Simulation summary

Within DD-PBE0 on HSE06 geometries, a substitutional Co impurity at the Al site (Co$_{Al}$) in AlN (charge +1, spin 5/2, about C3v symmetry, nucleus: Al with 4 N at 1.88 to 1.92 Å, 3.1 Å from the atom with the most spin, mean of 3 alike) is found to have a quadrupole coupling eQVzz/h of ²⁷Al of 4.26 MHz and a net spin on the atom (in its Voronoi cell) of 0.010 electrons.